Simulation summary

With r2SCAN, we obtain for tetragonal chromium tantalate (CrTaO₄) in I4₁md a magnetic moment per atom of 0.0 Bohr magnetons per atom.
Calculations on orthorhombic lanthanum chromium triantimonide (LaCrSb₃) in Pbcm with r2SCAN+rVV10 yield a mass per unit volume of 7.13 g/cm³, an energy above the convex hull of competing phases of 25 meV/atom, a cohesive energy (E_coh) of 3.93 eV atom⁻¹ and a density of states at the Fermi energy of 0.42 per eV per atom.
With r2SCAN, we obtain for hexagonal BaNbS₃ in P6₃/mmc a mass per unit volume of 4.57 g/cm³, a cohesive energy (E_coh) of 5.21 eV atom⁻¹ and a density of states at the Fermi energy of 0.26 per eV per atom.
With PBE, we obtain for monoclinic Lu₃O₃(BO₃) in C2/m an average volume per atom of 13 Å^3/atom.